Simulation summary

PBEsol predicts that P<sub>2</sub>SrZn<sub>2</sub> (P-3m1, no. 164) (applied [11-20]–[0001] shear of +4.5%) has a mean distance to the nearest neighbour of 2.535 Å, a shortest distance from P to its first shell of neighbours of 2.419 Å and a longest distance from P to its first shell of neighbours of 2.502 Å.